Ba5SrAg3 in C2/m, no. 12 by DFT-r2SCAN -> mean atomic volume 46.5 Å3/atom
RhPt2B in Pmmn, no. 59 by DFT-r2SCAN -> mean atomic volume 13.1 Å3/atom